1. monoclinic hafnium dioxide (space group P21/c), ruthenium substitutional on hafnium, charge +1, spin 3/2, about C1 symmetry, nucleus: O with 3 Hf at 2.06 to 2.12 Å, 2.76 Å from the atom with the most spin: r2SCAN on HSE06 geometries electric quadrupole interaction constant eQV_zz/h of O-17 1.68 MHz, local spin population from Voronoi analysis 0.034 electrons
2. gas-phase ion-pair formation e⁻ + Si(OMe)3(OiPr) → Si(OMe)3⁻ + OiPr⁺ (rearranged) + e⁻: ωB97M-V//ωB97X-D3(BJ) (remark: not checked against measurements) reaction threshold energy from thermochemistry at 0 K 9.49 eV
3. free-standing (01-11) film of 6 cation layers cut from hexagonal (P-3m1) La2O3, indexed on a 3.9 × 3.9 × 6.1 Å cell, 2×1 cell, with 1 NH3 taken up on each face per 55 Å² cell: r2SCAN+rVV10 (remark: not checked against measurements) longitudinal surface stress along the 7.86 Å edge of the surface cell (negative if compressive) 1.55 N/m, τ_⊥ (surface stress normal to the 7.86 Å cell edge, tension positive) 0.98 N/m, abs. shear surface stress (along the 7.86 Å cell axis) 0.27 N/m
4. amorphous In-Ga-Zn-O (In:Ga:Zn = 5:1:3), O atom (bonded to 1 Ga and 2 Zn; 3.67 Å from the defect) at an O vacancy (charge 0; the missing O was bonded to 2 In and 2 Zn; nearest metals Zn at 1.7 Å, Zn at 1.8 Å, In at 2.4 Å, In at 2.7 Å and Zn at 2.7 Å): r2SCAN (remark: such values missed their lab check; a learned potential made the glass) ¹⁷O C_Q 4.36 MHz, quadrupolar asymmetry 0.83
5. gaseous PtH(OH)(PF3)3: ωB97X-D3(BJ) (remark: a species has a lower, rearranged form) total dipole moment 1.95 D
6. gas-phase dissociation BCl(OMe)⁺ → B(OMe) + Cl⁺: ωB97M-V//ωB97X-D3(BJ) (remark: not checked against measurements) dissociation energy D_0 9.58 eV
7. surface-methylated a-SiO2 mimicking SiOCH (per nm²: 2.8 Si-CH3, 1.4 OH) with O-MoOF3* grafted by reaction of MoOF4 at O-H* (byproduct HF), reaction MoOF3* + H2 → MoHF3(OH)*, 1.45 nm² cell: rev-vdW-DF2//r2SCAN+rVV10 (remark: not checked against measurements; one patch of a glass that a learned potential made; the reference surface relaxed to a lower form; the slab may have a lower form) E_TS − E(separated reactants) 2.04 eV, adsorbed-product state energy with respect to the isolated reactants 1.07 eV
8. a-InGaZnO4, O atom (bonded to 1 In, 1 Ga and 2 Zn; to 1 In, 1 Ga and 1 Zn without the defect; 3.62 Å from the defect) at an O vacancy (charge 0; the missing O was bonded to 1 In, 1 Ga and 1 Zn; nearest metals In at 1.8 Å, Zn at 1.9 Å, Ga at 2.3 Å, In at 2.9 Å and In at 3.5 Å): r2SCAN (remark: not checked against measurements; a learned potential made the glass; with the core hole its sign may differ) initial-state O 1s core-level binding energy shift relative to the O average in the defect-free film 0.35 eV, initial-state oxygen 1s core-electron binding energy minus that of the same atom without the defect 0.08 eV
9. β-Si3N4(0001) surface with 6.0 NH2 groups and 6.0 NH groups per nm², etch step (*N)2(*NH)SiH + HF(g) → (*N)2(*NH)SiF + H2(g) (HF replacing H), 1.50 nm² cell: RPBE//r2SCAN+rVV10 (remark: not checked against measurements) reactant adsorption energy (negative if bound) -0.25 eV, ΔE_rxn with reactants and products at infinite separation -1.32 eV, reaction energy ΔE_r (free reactants to adsorbed products, desorption excluded) -1.26 eV, E_des of the gaseous product -0.06 eV
10. a single Mo adatom on Rh(100): transition-state theory on RPBE with r2SCAN+rVV10's prefactor (remark: the same calculation in r2SCAN+rVV10 missed its lab check on barriers) hopping rate per path in the easiest direction at 25 °C 2.3e-08 s⁻¹, hopping rate per path in the easiest direction at 100 °C 0.00026 s⁻¹, hopping rate per path in the easiest direction at 250 °C 11 s⁻¹, hopping rate per path in the easiest direction at 400 °C 4100 s⁻¹
11. HfCl4 on the clean wurtzite ZnO(10-10) surface, coverage 0.75 per nm², intact: ωB97M-V//r2SCAN+rVV10 (remark: not checked against measurements) adsorption energy E_ads (negative = exothermic) -4.22 eV
12. potassium interstitial in amorphous Ti42C17N41, relaxed from the largest voids, mean over sites: r2SCAN (remark: not checked against measurements; a learned potential made the glass) solution energy referenced to bulk K 0.97 eV
13. wurtzite GaN (space group P63mc), Al on Ga's site next to a vacancy of Ga, charge -2, spin 1/2, about C1 symmetry, nucleus: N with 4 Ga at 1.94 to 1.96 Å, 2.97 Å from the atom with the most spin: HSE06 smallest-magnitude principal value of the ¹⁴N hyperfine tensor 2.86 MHz, intermediate-magnitude principal value of the ¹⁴N hyperfine tensor 2.87 MHz, ¹⁴N HFC tensor principal value of greatest magnitude 8.96 MHz, core polarisation term of the ¹⁴N isotropic HFCC -1.90 MHz
14. Mo(110) (clean surface), reaction MoOF4 → MoF4* + O*, 1.12 nm² cell: RPBE//r2SCAN+rVV10 (remark: r2SCAN+rVV10 missed its lab check on barriers; a higher saddle may lie on the way; a lower path may exist) E_TS − E(separated reactants) -1.87 eV, greatest barrier out of a local minimum on the reaction path 0.00 eV
15. gaseous SiCl2(NHtBu)⁺, singlet, cation of: (tert-butylamido)dichlorosilicon: ωB97X-D3(BJ) zero-point energy 3.931 eV
16. HBr on (131)-oriented C54 TiSi2 with a mixed Si/Ti terminating layer (crystal axes chosen so that a < b < c): detailed balance with unit sticking on r2SCAN+rVV10//rev-vdW-DF2 (remark: the same calculation in rev-vdW-DF2 missed its lab check on binding energies; some starts fell apart, so it may be short-lived) log10 k_des (s⁻¹) at 200 °C 12.6, log10 k_des (s⁻¹) at 300 °C 12.9, log10 k_des (s⁻¹) at 400 °C 13.0
17. 4-methylamino-3-penten-2-one adsorbed on bare Cu(111), coverage 1.14 per nm², intact: vdW-DF2 shortest interfacial O-Cu bond, adsorbate O to substrate Cu 2.29 Å
18. amorphous In-Ga-Zn-O (In:Ga:Zn = 4:2:3), O atom (neighbours Zn at 1.99 Å (which has 4 O), In at 2.07 Å (4 O), In at 2.10 Å (6 O), Zn at 2.47 Å (4 O); 2.62 Å from the defect) at interstitial H (charge -1; as H on metal; nearest metals Zn at 1.7 Å, In at 2.0 Å, Zn at 2.4 Å, Ga at 3.2 Å and In at 3.2 Å): r2SCAN (remark: not checked against measurements; a learned potential made the glass; usually not the lowest form at this charge; without the cell's charged background, about 0.2 eV higher per unit of positive charge; with the core hole its sign may differ) initial-state O 1s core-level binding energy shift relative to the O average in the defect-free film -0.32 eV, initial-state oxygen 1s core-electron binding energy minus that of the same atom without the defect -0.63 eV
19. the second transition state in the aqueous cleavage of the Si-O bond of SiF3-OSi(OH)3 (a cluster model of SiO2) by water, 3 further explicit waters, in pure water, associative path; at this point: H transfer: B3LYP-D4/C-PCM length of the Si–O bond to the leaving group 1.643 Å, imag. freq. (abs. value) 524 1/cm
20. CCCC* → 2 C2* on Al/Ir-terminated IrAl(110): harmonic transition-state theory on optB88-vdW//rev-vdW-DF2 (remark: the same calculation in rev-vdW-DF2 missed its lab check on barriers) log10 k_fwd (s⁻¹) at 200 °C -0.9, log10 k_fwd (s⁻¹) at 300 °C 1.5, log10 k_fwd (s⁻¹) at 400 °C 3.2, lg(k_rev/s⁻¹) at 300 °C, site-normalised, unit coverages -4.5
21. all-amorphous ZrO2-on-SiO2 stack, Si atom (bonded to 4 O at 1.58 to 1.64 Å; 5.3 Å into the amorphous SiO2 from the interface) in a stack: HSE06 ΔSCF (remark: atoms' shifts narrowly missed their lab check; one small model of the interface; the frozen core made Si's shifts 12% too large in test molecules) Si 2p XPS peak shift towards higher binding energy from the average position inside the amorphous SiO2 0.00 eV
22. dissociation of adsorbed CH3C(O)2CHC(CH3)O into adsorbed acetylacetonate and adsorbed O on Co(0001), acac: acetylacetonate: harmonic transition-state theory on rev-vdW-DF2 (remark: this method missed its lab check on barriers) log10 k_fwd (s⁻¹) at 200 °C 12.0, log10 k_fwd (s⁻¹) at 300 °C 12.2, log10 k_fwd (s⁻¹) at 400 °C 12.3, lg(k_rev/s⁻¹) at 300 °C, site-normalised, unit coverages 4.5
23. the gas-phase dissociative electron attachment e⁻ + CoCl2(PH3) → CoCl(PH3)⁻ + Cl: r2SCAN-D4//ωB97X-D3(BJ) (remark: not checked against measurements) reaction threshold energy from thermochemistry at 0 K 2.28 eV
24. Si(100)-(2×1) with two H per dimer, one on each dimer atom, reaction [C4H9O3P]H* + HfCl4 → [C4H9O3P]HfCl3* + HCl at a full inhibitor layer of butylphosphonic acid (bound by BuPO3H2 + H* → PC4H10O3* + H2; 5.1 per nm²), 1.18 nm² cell: HSE06-D3(BJ)//r2SCAN+rVV10 (remark: not checked against measurements; a chelated product may be lower) reaction energy between isolated reactants and isolated products 1.99 eV